First-principles data

orthorhombic VW in Cmme, lattice fixed to that of TaW; LAK; calculated bandgap energy: 0.00 eV
rhombohedral Ge$_{2}$S$_{3}$ in R-3, uniaxial [0001] strain of +2%, laterally clamped; HSE06; calculated bandgap energy: 0.91 eV
rhombohedral Zn$_{2}$HfSnO$_{6}$ in R3; evGW0@r²SCAN; calculated bandgap energy: 4.65 eV
tetragonal TiIr$_{5}$P in P4/mmm, lattice fixed to that of TiPt$_{5}$P; HSE06; calculated bandgap energy: 0.00 eV
orthorhombic SrCaMgAsSb in Cmc2$_{1}$; HSE06; calculated bandgap energy: 1.59 eV
tetragonal Hg$_{2}$STe in P-4m2, biaxially strained by +1% in the (001) plane; HSE06; calculated bandgap energy: 0.00 eV
trigonal ZnHfN$_{2}$ in P3m1, uniaxial [0001] strain of +4.5%, laterally clamped; PBEsol; calculated bandgap energy: 2.07 eV
Pt2CuAl3 in P4/mmm; HSE06; calculated bandgap energy: 0.00 eV
Sn5SeTe4 in R-3m; HSE06 (remark: doubtful: the gap is so narrow that the bands may be crossed or inverted); calculated bandgap energy: 0.11 eV
trigonal Hf$_{2}$ZrSeTe$_{5}$ in P3m1, at 6 GPa; HSE06+D3(BJ); calculated bandgap energy: 0.00 eV
tetragonal NbCoGa$_{2}$ in P4/mmm; HISS; calculated bandgap energy: 0.00 eV
orthorhombic B$_{4}$P$_{3}$N in Imm2, +3% biaxial strain in (010), no Poisson relaxation; DD-RSH-CAM; calculated bandgap energy: 0.92 eV
orthorhombic Mg$_{2}$SiO$_{4}$ in Cmc2$_{1}$, biaxially strained by -1.2% in the (001) plane; MS0; calculated bandgap energy: 5.81 eV [expt.: unstrained Mg2SiO4 (forsterite, Pnma): optical gap = 7.5 eV (single crystal, onset of absorption, possibly excitonic, band gap may be higher, optical transmission)]
In2Ga2AlSb5 in I-4m2; HLE17; calculated bandgap energy: 0.00 eV
LaCo4Al in Cmmm; HSE06; calculated bandgap energy: 0.00 eV
orthorhombic SnSi$_{9}$ in Imm2; r²SCAN-L; calculated bandgap energy: 0.47 eV
orthorhombic Ag$_{4}$BrCl$_{3}$ in Amm2; M05-2X; calculated bandgap energy: 5.24 eV
monoclinic Cu$_{2}$ZnSnSeTe$_{3}$ in Cm; r²SCAN-L; calculated bandgap energy: 0.00 eV
monoclinic GaAl$_{3}$N$_{2}$P$_{2}$ in Pm; revM06; calculated bandgap energy: 3.03 eV
CrMn2Ni in P4/mmm, -0.75% uniaxial strain along [100]; r²SCAN (remark: doubtful); calculated bandgap energy: 0.00 eV
tetragonal SnSi$_{5}$ in I-4m2; PBEsol; calculated bandgap energy: 0.18 eV
orthorhombic Ba$_{2}$Rh$_{4}$Ge$_{2}$AsP in Amm2; HSE06; calculated bandgap energy: 0.00 eV
rhombohedral Ga$_{5}$As$_{4}$Sb in R3m, at 3 GPa; HSE06; calculated bandgap energy: 0.64 eV
CoPt3Al4 in R3; r²SCAN; calculated bandgap energy: 0.00 eV